First-principles data

1. monoclinic ZrO2, carbon–carbon defect pair (C_O–C_O), charge +1, spin 1/2, on the O site with 3 Zr at a mean 2.09 Å and the O site with 3 Zr at a mean 2.09 Å, about C1 symmetry, nucleus: Zr with 5 O at 2.09 to 2.20 Å and 2 C at 2.24 to 2.33 Å, 2.33 Å from the atom with the most spin: PBEsol on HSE06 geometries (remark: hardly checked against measurements for such a metal; the orbital term is left out, and may be large; the isotropic part lacks core polarization) ⁹¹Zr dipolar hyperfine term T (A∥ = a_iso + 2T) -14.8 MHz